lead neptunium sulfide (Pb₂Np₃S₈) (C2/m) by r2SCAN+rVV10 => mean net atomic charge of Pb from Bader analysis 1.18 e, mean net atomic charge of Np from Bader analysis 2.04 e, mean net atomic charge of S from Bader analysis -1.06 e
tantalum cobalt boride (TaCo₂B₂) (I4/mmm) by r2SCAN => volume per atom 9 A^3/atom
calcium rhodium copper antimonide (Ca₂Rh₃CuSb₄) (P-4m2) by r2SCAN => mean net atomic charge of Ca from Bader analysis 1.45 e, mean net atomic charge of Rh from Bader analysis -0.88 e, mean net atomic charge of Cu from Bader analysis -0.08 e, mean net atomic charge of Sb from Bader analysis -0.04 e
iron cobalt germanide (FeCoGe₄) (I4/mcm) by r2SCAN => g(EF) 0.37 per eV per atom